Computed values

At the a calculation of masses (PBEsol's bands fitted to HSE06's, with spin-orbit coupling) level, trigonal Al3IMgTe4 (P3m1) (carriers: electrons) shows a HSE06 minimum direct CB1–CB2 splitting near the CBM of 0.05 eV and a minimum vertical separation between the two lowest conduction bands near the CBM (HSE06, up to 5 eV) of 0.05 eV.
According to a calculation of masses (PBEsol's bands fitted to HSE06's, with spin-orbit coupling), hexagonal CaLiSb (P-62m) (carriers: both) has a HSE06 minimum direct CB1–CB2 splitting near the CBM of 0.02 eV, an average hole effective mass (HSE06) of 0.40 m₀, a smallest principal hole effective mass (HSE06) of 0.25 m₀, a HSE06 hole effective mass along the heaviest direction of 0.57 m₀, a density of states effective mass of holes calculated with the HSE06 hybrid functional of 0.39 m₀ and an assured hole DOS mass mdh calculated with the HSE06 hybrid functional of 0.39 m₀.